Crystal; Space group; System; Method; Minimum Sr–O interatomic distance in charge state +2 [angstrom]; Distance of the Sr atom from the lattice site, charge +2 [angstrom]; Minimum Sr–O interatomic distance in charge state +1 [angstrom]; Distance of the Sr atom from the lattice site, charge +1 [angstrom]; Minimum Sr–O interatomic distance in charge state -1 [angstrom]; Distance of the Sr atom from the lattice site, charge -1 [angstrom]
HZO (HfZrO4); No. 65; Sr replacing Zr; DD-RSH-CAM; 2.26; 0.45; 2.22; 0.46; 2.31; 0.11